First-principles data

1. In2Ga6AsSb7 in P1, No. 1, Sn at the In position (site 2 of 2), site fraction 1/6: DFT (LDA) (remark: doubtful) substitution energy 0.52 eV
2. MnCoPdNi in P4_2/mmc, No. 131, Al at the Co position, site fraction 1/8: SevenNet-0 (machine-learned potential) substitution energy -1.68 eV
3. hexalithium uranate in R-3m, No. 166, N at the O position, site fraction 1/24: SevenNet-l3i5+D3(BJ) (machine-learned potential) substitution energy 5.09 eV
4. AuCuSn2 in P1, Ga substituting for Sn (site 3 of 6), 1 in 12: PET-MAD-S 1.6 (machine-learned potential) (remark: doubtful) substitution energy -0.04 eV
5. 3R-niobium(IV) selenide, Cl at the Se position (site 1 of 2), site fraction 1/32: BEEF-vdW (remark: doubtful: it includes the strain energy of another functional's geometry) substitution energy -1.01 eV
6. calcium monoaluminate in P2_1/m, No. 11, Br at the O position (site 3 of 4), site fraction 1/16: DFT (r2SCAN) substitution energy 7.70 eV
7. Rb2ZnTe2 in Ibam, No. 72, P at the Te position, site fraction 1/12: r2SCAN+rVV10 (remark: doubtful: it includes the strain energy of another functional's geometry) substitution energy 2.13 eV
8. MgCo6AsP3 in P-6m2, No. 187, Mn at the Co position (4-fold site), site fraction 1/18: rev-vdW-DF2 (remark: doubtful: it includes the strain energy of another functional's geometry) substitution energy 0.40 eV